Computed values

* Ge1 In6 N8 Zn1 (P3m1, #156), neutral V<sub>N</sub> defect (site 4 of 4), 32 atoms per supercell: GGA-PBE maximum displacement of a host atom from its unrelaxed position 0.080 angstrom
* LaYO<sub>3</sub> (lanthanum yttriate) (P3m1, #156), (11-20)-oriented surface, t<sub>film</sub> = 5.7 Å: WC electron affinity χ 0.60 eV
* Pb2 S1 Te1 (Cm, #8): PET-MAD-S 1.6 (machine-learned potential) volume 30.9 Å³ per atom
* N3 Sc2 V1 (P-3m1, #164), (10-10)-oriented surface, t<sub>film</sub> = 7.9 Å: MACE-MPA-0 (machine-learned potential) γ<sub>surf</sub> 1.99 J/m²
* Bi1 Ge1 Sb1 Te4 (R3m, #160): DFT-LDA (remark: without LO-TO splitting) highest phonon wavenumber at q = 0 (without LO–TO splitting) 176 cm⁻¹
* As3 Br1 Ca6 Cl2 (P31m, #157): PET-OMat-S (machine-learned potential) volume 31.1 Å³ per atom
* C1 Si4 (I-4m2, #119): DFT-LDA volume 15.2 Å³ per atom
* C2 Ti1 V1 (R-3m, #166), (10-10)-oriented surface, t<sub>film</sub> = 5.2 Å: GGA-PBE density of states within about 0.2 eV of the Fermi energy 0.597 states/eV per atom